Within r²SCAN+rVV10, SrGeSe$_3$ in C2/m is found to have a stiffness matrix element C$_{46}$ of 0.2 GPa.

AlY$_4$Si$_4$ in C2/m was studied in r²SCAN, where its stiffness matrix element C$_{46}$ equals 6.9 GPa.

Within r²SCAN+rVV10, GaNbO4 in I-4 is found to have a stiffness matrix element C$_{11}$ of 27.1 GPa, a stiffness matrix element C$_{12}$ of -16.9 GPa, a stiffness matrix element C$_{13}$ of 2.9 GPa, a stiffness matrix element C$_{33}$ of 32.2 GPa, a stiffness matrix element C$_{44}$ of 2.7 GPa and a stiffness matrix element C$_{66}$ of 11.0 GPa.

Within r²SCAN, Er$_2$S$_3$ in P2$_1$/m is found to have a stiffness matrix element C$_{46}$ of 2.7 GPa.

Within r²SCAN, CoSi$_{64}$ in P$\bar{4}$3m is found to have a stiffness matrix element C$_{11}$ of 161 GPa, a stiffness matrix element C$_{12}$ of 64.7 GPa and a stiffness matrix element C$_{44}$ of 76.5 GPa.

Co3RhIr12 in P4/mmm was studied in r²SCAN, where its stiffness matrix element C$_{11}$ equals 527 GPa, its stiffness matrix element C$_{12}$ equals 229 GPa, its stiffness matrix element C$_{13}$ equals 228 GPa, its stiffness matrix element C$_{33}$ equals 523 GPa, its stiffness matrix element C$_{44}$ equals 236 GPa and its stiffness matrix element C$_{66}$ equals 239 GPa.

ScFeTeO$_6$ in P4$_2$nm was studied in r²SCAN+U, where its stiffness matrix element C$_{11}$ equals 255 GPa, its stiffness matrix element C$_{12}$ equals 163 GPa, its stiffness matrix element C$_{13}$ equals 133 GPa, its stiffness matrix element C$_{33}$ equals 400 GPa, its stiffness matrix element C$_{44}$ equals 93.3 GPa and its stiffness matrix element C$_{66}$ equals 183 GPa.

Cu$_2$Pd$_8$Ti in C2/m was studied in r²SCAN, where its stiffness matrix element C$_{46}$ equals 5.2 GPa.